| crystal | symmetry | method | remark | result |
|---|---|---|---|---|
| Co3Fe2Mn2 | Imm2, no. 44 | r2SCAN meta-GGA | - | density of states within about 0.2 eV of the Fermi level 0.906 states/eV per atom; spin polarisation near the Fermi level -9.58 %; largest spin moment on one atom 2.837 μB |
| TlScGeBr6 | P312, no. 149 | TM | doubtful: it includes the strain energy of another functional's geometry | energy of formation -1.30 eV/atom |